DFT results

formula & case & method & remark & result \\
\hline
C_O with added H near the a-Al$_2$O$_3$/a-InGaZnO$_4$ interface & 1.2 Å into the amorphous InGaZnO4 from interface 1 & r2SCAN & one site in one model; the glass itself may hold the carrier; the passivant doesn't stay bonded at the defect; includes a wider rearrangement of the stack; an unsure charge correction; its depth differs with its charge; the same calculation in HSE06 missed its lab check & Fermi level above the amorphous InGaZnO$_4$ VBM at which charge states +7 and +5 have equal formation energy 1.16 eV \\
O vacancy–NH complex near the amorphous SiO$_2$/amorphous InGaZnO$_4$ interface (model 2) & 2.3 Å into the amorphous InGaZnO4 from interface 1 & r2SCAN & one site in one model; a metastable level in HSE06; the glass itself may hold the carrier; the passivant doesn't stay bonded at the defect; the defect moves or rebonds away from this site; includes a wider rearrangement of the stack; an unsure charge correction; the same calculation in HSE06 missed its lab check & Fermi level above the amorphous InGaZnO$_4$ VBM at which charge states +5 and +4 have equal formation energy 0.98 eV; Fermi level above the amorphous InGaZnO$_4$ VBM at which charge states +4 and +3 have equal formation energy 0.39 eV \\
Al_Ga with added F near the a-HfO$_2$/a-InGaZnO$_4$ interface & 2.9 Å into the amorphous InGaZnO4 from interface 1 & r2SCAN & one site in one model; a metastable level in HSE06; its depth differs with its charge; the same calculation in HSE06 missed its lab check & Fermi level above the amorphous InGaZnO$_4$ VBM at which charge states 0 and -1 have equal formation energy 0.48 eV \\